1. a-InGaZnO4 obtained at a quenching rate of 270 K ps⁻¹, O atom (neighbours Ga at 1.84 Å (which has 4 O), In at 2.05 Å (4 O), In at 2.20 Å (6 O)), melt-quench model no. 2, without defects, 1 eV smearing, energy calibration from the experimental ZnO peak position: r2SCAN with half a core hole (remark: such values missed their lab check; a learned potential made the glass) rising-edge energy at 0.25 Mb in the O K-edge absorption spectrum 531.64 eV, intensity-weighted mean energy of the O K-edge absorption (528–548 eV) 538.61 eV, position of the 1st of 3 absorption peaks at the O K edge 535.0 eV, O K-edge absorption peak energy (2nd of 3 peaks) 539.1 eV, position of the 3rd of 3 oxygen K-edge X-ray absorption peaks 545.6 eV